First-principles data

[PBE] ZrTiCoSi2 (zirconium titanium cobalt silicide) (space group #119), neutral cobalt-site vacancy (V_Co), calculated in a cell of 25 atoms: mean density of states in a window of roughly ±0.4 eV centred on EF = 0.863 states/eV per atom
[rev-vdW-DF2] ZrTiSi4 (zirconium titanium silicide) (space group #38): mean density of states in a window of roughly ±0.4 eV centred on EF = 0.275 states/eV per atom